DFT results

At the RPBE//r²SCAN+rVV10 level, the removal of one surface atom as SiH2(g) on H-covered Si(100) at 3.4 H atoms/nm², starting from the clean p(2×2) buckled-dimer surface (1.18 nm² cell) (remark: not checked against measurements; an upper bound) shows an energy of removal at the most favourable site found, using surface ligands where any are needed of 5.54 eV.